Calculated properties

RS-DDH predicts that monoclinic B$_2$InN$_6$Sc$_2$Y (Cm) has a calculated lowest direct bandgap of 1.723 eV.